{"formula": "monoclinic Ca6Zn5Ga intermetallic", "sg": "C2/m, no. 12", "xc": "TM", "average DOS within approximately ±0.4 eV of the Fermi level [states/eV per atom]": 0.612}
{"formula": "tetragonal RhPdIn2 intermetallic", "sg": "P4/mmm, no. 123", "case": "C_i[0], 32 atoms/cell", "xc": "hybrid DFT (HSE06)", "average DOS within approximately ±0.4 eV of the Fermi level [states/eV per atom]": 0.319}
{"formula": "tetragonal MgRh2Pt intermetallic", "sg": "P4/mmm, no. 123", "case": "V_Mg[0], 32 atoms/cell", "xc": "DFT (r2SCAN)", "average DOS within approximately ±0.4 eV of the Fermi level [states/eV per atom]": 0.867}
{"formula": "Hf4MoGe3", "sg": "I4/mcm", "xc": "hybrid DFT (HSE06)", "average DOS within approximately ±0.4 eV of the Fermi level [states/eV per atom]": 0.357}
{"formula": "Y2ScCu3", "sg": "P4/mmm", "xc": "DFT-PBEsol", "average DOS within approximately ±0.4 eV of the Fermi level [states/eV per atom]": 0.767}
{"formula": "epsilon-Fe3Ge", "case": "Li_Ge, 1/6 substitution", "xc": "HSE03", "remark": "doubtful: the cells may differ in a second way, such as a distortion that only some of them made, so their differences needn't come from the stated change", "average DOS within approximately ±0.4 eV of the Fermi level [states/eV per atom]": 0.393, "spin polarization P close to the Fermi level [%]": -41.40, "net spin magnetic moment per cell [μB]": 51.96, "largest local spin magnetic moment μ_spin [μB]": 3.121}
{"formula": "cubic CaYAgIn intermetallic", "sg": "F-43m, no. 216", "xc": "SCAN+rVV10", "average DOS within approximately ±0.4 eV of the Fermi level [states/eV per atom]": 0.498}
{"formula": "BaZrP2", "sg": "R-3m", "xc": "DFT (LDA)", "remark": "doubtful: the average over energy may be far from the value at the Fermi level itself, and can even change the other way", "average DOS within approximately ±0.4 eV of the Fermi level [states/eV per atom]": 0.243}
{"formula": "monoclinic Zr3GeSi", "sg": "C2/m, no. 12", "case": "V_Zr[0] (next to 2 Ge and 4 Si), 30 atoms/cell", "xc": "r2SCAN+SOC", "average DOS within approximately ±0.4 eV of the Fermi level [states/eV per atom]": 0.683}
{"formula": "monoclinic Ba3Pd2Zn4 intermetallic", "sg": "C2/m, no. 12", "case": "Li_Zn (next to 1 Pd and 2 Zn), 1/12 substitution", "xc": "HSE12s", "average DOS within approximately ±0.4 eV of the Fermi level [states/eV per atom]": 0.547}
{"formula": "rhombohedral Li2OsCl6 (lithium osmium chloride)", "sg": "R-3, no. 148", "xc": "rVV10", "average DOS within approximately ±0.4 eV of the Fermi level [states/eV per atom]": 0.436, "spin polarization P close to the Fermi level [%]": -90.42, "largest local spin magnetic moment μ_spin [μB]": 1.270}
{"formula": "Sr2PdNiAs4", "sg": "Pm", "case": "Ag substituting for Pd, 1 in 4", "xc": "MS-PBEl", "remark": "doubtful: the average over energy may be far from the value at the Fermi level itself, and can even change the other way", "average DOS within approximately ±0.4 eV of the Fermi level [states/eV per atom]": 0.400}